Calculated properties

Compound & Space group & Functional & Formation energy relative to the convex hull [meV per atom] & Cohesive energy per atom [eV per atom] & Density [g/cm³] \\
\hline
C11H12Cl2 & P-1, #2 & r2SCAN+rVV10 & 160 & 4.69 & 1.46 \\